Simulation summary

Within DFT-r2SCAN, InAlAs2(110) covered by lutetium is found to have an interfacial energy per unit area (γ_int) of -2.49 J m⁻².
hexagonal tantalum diboride (10-11) on top of orthorhombic LaOS(201) was studied in r2SCAN+rVV10, where its smallest cross-interface atomic separation equals 1.88 angstrom and its potential step due to the interface dipole equals 0.80 eV.
P in place of Si at the interface of IrSi(001) on Si(111) (0.65×10¹⁴ per cm²) was studied in DFT-r2SCAN (remark: the contact is strongly strained; the reference site may not be converged; an idealized interface; this method failed its lab check), where its dopant segregation energy (interface minus Si bulk) equals -0.65 eV and its dopant energy at the interface relative to that in bulk IrSi equals -0.79 eV.
Within DFT-r2SCAN, As substituting for Si at the IrSi(001)/Si(111) interface (1.3×10¹⁴/cm²) (remark: an idealized interface; this method failed its lab check) is found to have an n-type Schottky barrier Φ_Bn of 0.12 eV and a p-type Schottky barrier height of 0.66 eV.
silicon(111) covered by pentatantalum trisilicide, with segregated N was studied in r2SCAN with HSE06 band edges (remark: this method failed its lab check), where its n-SBH equals 0.65 eV and its p-SBH equals 0.47 eV.
rhombohedral Bi4Se3(0001) on top of monoclinic zirconium trisulfide (001) was studied in r2SCAN+rVV10 (remark: this method failed a lab check: work of separation), where its work of separation equals 0.34 J m⁻².
monolayer WS2 on In(101) was studied in r2SCAN+rVV10, where its unrelaxed work of adhesion equals 0.402 J m⁻², its equilibrium interlayer distance d_eq equals 3.26 angstrom, its work function Φ of the contact equals 3.918 eV and its shift of the vacuum level caused by the 2D overlayer equals 0.238 eV.
Within DFT-r2SCAN, S substituting for Si at the sevenfold-coordinated CoSi2(001)/Si(001) interface (1.69×10¹⁴/cm²) (remark: another sort of site lies lower; the contact is strongly strained; a lone dopant may differ; an idealized interface; this method failed its lab check) is found to have a dopant segregation energy (interface minus Si bulk) of -1.12 eV, a dopant energy at the interface relative to that in bulk CoSi2 of -0.71 eV and an impurity energy in bulk CoSi2 relative to bulk silicon of -0.40 eV.
Within DFT-HSE06, a rock-salt magnesium oxide (100)/hexagonal aluminum nitride (10-10) stack (remark: this method missed its lab check) is found to have a VBO (MgO relative to AlN) of -1.10 eV and a CBO (MgO relative to AlN) of -0.05 eV. In the lab, the interface of AlN with MgO shows a valence band offset of 0.2 eV (AlN's edge is the higher, film, XPS) and a conduction band offset of 1.5 eV (MgO's edge is the higher, film, XPS).
TaRu on Si(111) was studied in r2SCAN with HSE06 band edges (remark: this method failed its lab check), where its n-SBH equals 0.54 eV and its p-SBH equals 0.58 eV.
Within r2SCAN with HSE06 band edges, germanium(100) covered by lithium is found to have an n-SBH of 0.10 eV and a p-SBH of 0.55 eV.
hexagonal vanadium aluminum carbide (0001) on top of rhombohedral antimony(0001) was studied in r2SCAN+rVV10, where its work of separation equals 2.05 J m⁻², its smallest cross-interface atomic separation equals 2.54 angstrom and its work function of V2AlC minus that of Sb equals 0.64 eV.
Within r2SCAN+rVV10, Fm-3m SrS(100) on R-3m LiRhO2(10-14) is found to have a work of separation of 1.11 J m⁻², a smallest cross-interface atomic separation of 2.52 angstrom and a potential step due to the interface dipole of -0.75 eV.
Within r2SCAN+rVV10, tetragonal titanium diantimonide (110) on top of hexagonal aluminum nitride (11-20) is found to have a smallest cross-interface atomic separation of 1.98 angstrom and a potential step due to the interface dipole of 0.78 eV.
TaPd3 on SiGe(001) was studied in DFT-r2SCAN, where its interfacial energy per unit area (γ_int) equals -0.07 J m⁻².
amorphous Ta0.7Mg0.3O2.05 in contact with monolayer tungsten diselenide was studied in DFT-r2SCAN (remark: a learned potential made the glass; this method failed its lab check), where its volumetric mass density of the gate dielectric equals 6.276 g/cm^3 and its electronic contribution to the insulator's dielectric constant equals 3.546.
Within r2SCAN+rVV10 with HSE06 band edges, monolayer phosphorene on W(100) (remark: the sheet didn't stay whole; this method failed a lab check: a barrier's change between two contacts, against spectra) is found to have an n-SBH of 0.736 eV and a p-SBH of 0.781 eV.
Within r2SCAN+rVV10, P4/mmm SrNb4O6(001) on P-4m2 InGaAs2(001) [zincblende (100)] (remark: this method failed a lab check: work of separation) is found to have a work of separation of 1.15 J m⁻².
Within DFT-HSE06, hydrogen at an interfacial interstitial position in the NiGe(101)/Ge(111) contact (1.79×10¹⁴/cm²) (remark: a coarse k-mesh; an idealized interface; the same calculation in r2SCAN failed its lab check) is found to have an n-SBH shift relative to the undoped interface of 0.16 eV.
a hexagonal magnesium telluride (10-10)/orthorhombic LaOS(110) stack was studied in r2SCAN+rVV10 with HSE06 band edges, where its VBO (MgTe relative to LaOS) equals -0.30 eV and its CBO (MgTe relative to LaOS) equals 0.30 eV.
iron(110) deposited on zirconia(101) (tetragonal zirconia structure) was studied in r2SCAN+rVV10 (remark: this method failed a lab check: a work of adhesion's change between two substrates), where its work of separation equals 1.66 J m⁻², its work of adhesion (limited to the metal's work of cohesion) equals 1.66 J m⁻² and its contact angle θ equals 115 °. In the lab, Fe on ZrO2 shows a work of adhesion of 1.37 J/m² (liquid metal, in Ar + H2, sessile drop contact angle).
trigonal germanium dioxide (10-10) on top of β-Mo2N(101) was studied in r2SCAN+rVV10 (remark: this method missed its lab check), where its out-of-plane static dielectric constant of the film material (bulk value) equals 6.02 and its optical permittivity ε_opt of the film material (bulk crystal, along the film normal) equals 2.99.
Within r2SCAN+rVV10, monoclinic CuAl(11-2) on top of hcp thallium(10-11) is found to have a work of separation of 1.39 J m⁻², a smallest cross-interface atomic separation of 2.72 angstrom and a work function of CuAl minus that of Tl of 0.84 eV.
orthorhombic V3B4(001) on top of monoclinic arsenic triselenide (010) was studied in r2SCAN+rVV10 (remark: this method failed a lab check: work of separation), where its work of separation equals 2.67 J m⁻².